{"compound": "clean (100)-oriented TiN surface", "system": "reaction [C8H17S]* + MoO2Cl2 → Cl* + [C8H17S]MoO2Cl at a full inhibitor layer of 1-octanethiol (bound by OctSH → C8H17S* + ½ H2; 5.6 per nm²), 1.78 nm² cell", "method": "r²SCAN+rVV10", "remark": "not checked against measurements", "overall reaction energy, separated reactants to separated products [eV]": 1.78}